With DFT (PBEsol), we obtain for Ba2In2AgAuSe2Te4 [Amm2, No. 38] a formation energy per atom of -0.74 eV atom⁻¹. Calculations on La2Zn3Hg3Si2 [C2, No. 5] with r2SCAN meta-GGA yield a formation energy per atom of -0.42 eV atom⁻¹. With r2SCAN meta-GGA, we obtain for MgCd2Hg2Se5 [R3m, No. 160] a formation energy per atom of -0.69 eV atom⁻¹. Calculations on Ga2InSbTe6 [Cm, No. 8] with rVV10 yield a formation energy per atom of -0.16 eV atom⁻¹. With r2SCAN+D3(BJ), we obtain for K2AuCuS2 [C2/m, No. 12] a formation energy per atom of -0.87 eV atom⁻¹. With DFT-LDA, we obtain for Ti2SnS3Se3 [P3m1, No. 156] (remark: doubtful: it includes the strain energy of another functional's geometry) a formation energy per atom of -0.97 eV atom⁻¹. With r2SCAN meta-GGA, we obtain for Hf2Si [P63/mmc] a formation energy per atom of -0.49 eV atom⁻¹. When Hf2Si (I4/mcm) is measured, the formation enthalpy is -190 kJ/mol (298 K). Calculations on MgPt5P [P4/mmm, No. 123] with r2SCAN+rVV10 yield a formation energy per atom of -0.64 eV atom⁻¹. With RPA@r2SCAN, we obtain for CaAl2Ge2O8 [P-3, No. 147] a formation energy per atom of -2.73 eV atom⁻¹. Calculations on SrMg3Pd2 [P6/mmm, No. 191] with TPSS (remark: doubtful: it includes the strain energy of another functional's geometry) yield a formation energy per atom of -0.45 eV atom⁻¹. Calculations on ZrSn3S7Se [P3m1, No. 156] with TPSS (remark: doubtful: it includes the strain energy of another functional's geometry) yield a formation energy per atom of -0.70 eV atom⁻¹. With GAM, we obtain for Hf5W [P4/mmm, No. 123] a formation energy per atom of 0.17 eV atom⁻¹. With N12, we obtain for RbScO2 [I-42d] a formation energy per atom of -2.62 eV atom⁻¹. Calculations on TiTaCd2 [P4/mmm, No. 123] with BLYP (remark: doubtful: it includes the strain energy of another functional's geometry) yield a formation energy per atom of 0.23 eV atom⁻¹. Calculations on ZrNi4Zn [F-43m, No. 216] with r2SCAN+rVV10 yield a formation energy per atom of -0.41 eV atom⁻¹. With BEEF-vdW, we obtain for Hf2ZrTe5Se [Cm] a formation energy per atom of -0.90 eV atom⁻¹. Calculations on K2Te (potassium telluride) [P4/nmm, No. 129] with DFT-LDA yield a formation energy per atom of -0.99 eV atom⁻¹. Calculations on CdAlPSe [R3m, No. 160] with HSE06 hybrid DFT yield a formation energy per atom of -0.69 eV atom⁻¹. Calculations on CsInTe [P3m1] with SevenNet-0 (machine-learned potential) yield a formation energy per atom of -0.64 eV atom⁻¹. Calculations on InGa2PAs2 [I-4m2, No. 119] with DFT (PBEsol) yield a formation energy per atom of -0.27 eV atom⁻¹. With r2SCAN meta-GGA, we obtain for FrK2F3 [P-3m1, No. 164] a formation energy per atom of -2.84 eV atom⁻¹. With r2SCAN meta-GGA, we obtain for WRu2Ir [Ama2, No. 40] a formation energy per atom of -0.23 eV atom⁻¹. With DFT-LDA, we obtain for GaAlO3 [P2_1/m, No. 11] a formation energy per atom of -2.71 eV atom⁻¹. With PBEsol+D3(BJ), we obtain for MgGeN2 (magnesium germanium nitride) [R-3m, No. 166] (remark: doubtful: it includes the strain energy of another functional's geometry) a formation energy per atom of -0.78 eV atom⁻¹. Calculations on Ti2AgPtGa2 [P-6m2] with r2SCAN+SOC yield a formation energy per atom of -0.52 eV atom⁻¹. With r2SCAN+D3(BJ), we obtain for Ga4AlP5 [Imm2, No. 44] a formation energy per atom of -0.56 eV atom⁻¹. Calculations on GaAl3Sb3As [Pm, No. 6] with PET-OMAD-S (machine-learned potential) yield a formation energy per atom of -0.17 eV atom⁻¹. Calculations on TaIr2In [Fm-3m, No. 225] with DFT-LDA yield a formation energy per atom of -0.20 eV atom⁻¹. With DFT-LDA, we obtain for Sc5GaN6 [P2/m] a formation energy per atom of -2.04 eV atom⁻¹. Calculations on MgLa2HfO6 [R3, No. 146] with r2SCAN meta-GGA (remark: doubtful) yield a formation energy per atom of -3.62 eV atom⁻¹. Calculations on Cs2CaI2Cl2 [I4/mmm, No. 139] with vdW-DF3-opt2 yield a formation energy per atom of -2.09 eV atom⁻¹. Calculations on TaMoN2 [Pmm2] with DFT (PBEsol) yield a formation energy per atom of -0.92 eV atom⁻¹.